DFT results

Crystal, Space group, Case, Theory, Result, experiment
CrS2, Pa-3, -, LAK, density of states within about 0.4 eV of the Fermi level 0.119 states/eV per atom; spin polarisation near the Fermi level 26.67 %; largest spin moment on one atom 2.856 μB, -
PdTi3, Pm-3n, "Cd on the Pd site, 1 in 8", PET-MAD-S 1.6 (machine-learned potential), substitution energy 1.54 eV, -
Y2Cu2Te, P-6m2, "Fe substituting for Cu (site 2 of 2), 1 in 12", DFT (PBEsol), density of states within about 0.4 eV of the Fermi level 0.699 states/eV per atom; spin polarisation near the Fermi level -4.43 %; net spin moment of the cell 0.329 μB; largest spin moment on one atom 0.472 μB, -
CdTe, Pmmn, "Al on the Cd site (site 2 of 2), 1 in 12", DFT (r2SCAN), calculated widest gap near the Fermi level 1.148 eV; calculated gap between filled and empty levels 0.000 eV, undoped CdTe (F-43m): band gap = 1.45 eV (bulk)